Simulation summary

Be1 F6 Si1 in Imm2 / r2SCAN meta-GGA / density ρ: 2.77 g/cc / cohesive energy (E_coh): 5.05 eV atom⁻¹
Co3 Ga3 Mn1 Ni1 in R-3m / DFT (PBE) / density ρ: 8.62 g/cc / energy relative to competing phases: 24 meV/atom / cohesive energy (E_coh): 4.20 eV atom⁻¹ / electronic DOS g(EF): 0.61 per eV per atom
brucite-type manganese(II) hydroxide / DFT (PBE) / density ρ: 3.15 g/cc / energy relative to competing phases: 97 meV/atom / cohesive energy (E_coh): 4.03 eV atom⁻¹ [measured: density 3.258 g/cm³]
RbCrO2 in R-3m / r2SCAN meta-GGA / density ρ: 5.42 g/cc / cohesive energy (E_coh): 4.50 eV atom⁻¹